At the DFT-HSE06 level, K2InBiCl6 (R3) shows a calculated width of the largest electronic gap close to EF of 3.085 eV and a calculated energy gap between occupied and unoccupied states of 3.085 eV.
At the SevenNet-l3i5 (machine-learned potential) level, InSc6N7 (I4/mmm, No. 139) shows a bulk modulus B of 193 GPa.